{"formula": "Nb-W-Mo compound Nb3W2Mo", "sg": "P4mm, no. 99", "case": "neutral Mo-on-Nb antisite defect (MoNb) (next to 4 Mo and 4 W), 24-atom supercell, elemental reference states", "xc": "vdW-DF3-opt1", "defect formation enthalpy ΔHf [eV]": 0.05}
{"formula": "Fe-Pt-Ni compound Fe4Pt5Ni4", "sg": "I4/m, no. 87", "case": "(101) slab, 6.9 Å thick film", "xc": "GGA-PBEsol", "surface energy per unit area [J/m²]": 2.60}
{"formula": "hafnium zirconium sulfide (HfZrS4)", "sg": "C2/c, no. 15", "xc": "r²SCAN+D3(BJ)", "E_f [eV per atom]": -1.89}
{"formula": "Ru-Rh compound Ru5Rh", "sg": "C2/m, no. 12", "case": "neutral vacant Rh site (VRh), rhodium-rich, 36 atoms/cell", "xc": "HSE", "remark": "doubtful: it includes the strain energy of another functional's geometry", "defect formation enthalpy ΔHf [eV]": 2.88}
{"formula": "V-Cr-Fe-Ru compound V12Cr2FeRu", "sg": "I4/mmm, no. 139", "xc": "GGA-PBEsol", "average DOS within approximately ±0.4 eV of the Fermi level [states/eV per atom]": 1.058, "energy relative to the composition-weighted average of V6CrRu and V6CrFe in their P4/mmm forms [meV atom⁻¹]": 1.994}
{"formula": "As3Ga5NP", "sg": "Cm, no. 8", "case": "(010) slab, 3.8 Å thick film", "xc": "WC", "remark": "doubtful: it includes the strain energy of another functional's geometry", "surface energy per unit area [J/m²]": 0.54}
{"formula": "lithium zinc chloride (LiZnCl3)", "sg": "Cmc21, no. 36", "case": "Ga substituting for Zn (GaZn), substitution level 1/6", "xc": "HSE06+D3(BJ)", "remark": "doubtful: it includes the strain energy of another functional's geometry", "ΔE_sub [eV]": 1.84}
{"formula": "Rh-Al compound Rh2Al5", "sg": "P63/mmc, no. 194", "case": "Zn substituting for Rh (ZnRh) (12-fold site), substitution level 1/8", "xc": "r²SCAN-L", "average DOS within approximately ±0.4 eV of the Fermi level [states/eV per atom]": 0.258}
{"formula": "NiAgCu4", "sg": "P-3m1", "xc": "GGA-PBEsol", "E_f [eV per atom]": 0.09}
{"formula": "U-Rh-In compound U2Rh2In", "sg": "P4/mbm, no. 127", "case": "neutral vacant In site (VIn), 30-atom supercell", "xc": "HSE", "average DOS within approximately ±0.4 eV of the Fermi level [states/eV per atom]": 0.596, "spin polarisation of the electronic states near the Fermi level [%]": 17.77, "total spin moment ms of the cell [Bohr magnetons]": 26.32, "maximum local spin moment [Bohr magnetons]": 1.941}
{"formula": "Mg-Au-Cu compound MgAu5Cu4", "sg": "P4/mmm, no. 123", "case": "(101) slab, 12.4 Å thick film", "xc": "r²SCAN+SOC", "work function Φ [eV]": 4.50}
{"formula": "Mn-Co-Pd-Ni compound MnCoPd2Ni6", "sg": "C2, no. 5", "xc": "GGA-PBEsol", "average volume per atom [Å³/atom]": 11.5}
{"formula": "Ba-Ca-Mg-In compound BaCa2Mg2In2", "sg": "R-3m, no. 166", "xc": "r²SCAN", "average DOS within approximately ±0.2 eV of the Fermi level [states/eV per atom]": 0.357}
{"formula": "Zr-Zn-Pb compound Zr5ZnPb3", "sg": "P63/mcm, no. 193", "xc": "GGA-PBEsol", "E_f [eV per atom]": -0.43}
{"formula": "Ca3Ag2Ga", "sg": "P4/mmm", "xc": "GGA-PBEsol", "E_f [eV per atom]": -0.35}
{"formula": "Ca-La-Ru compound CaLa2Ru", "sg": "C2/m, no. 12", "case": "(100) slab, 12.6 Å thick film", "xc": "r²SCAN+SOC", "average DOS within approximately ±0.2 eV of the Fermi level [states/eV per atom]": 0.737}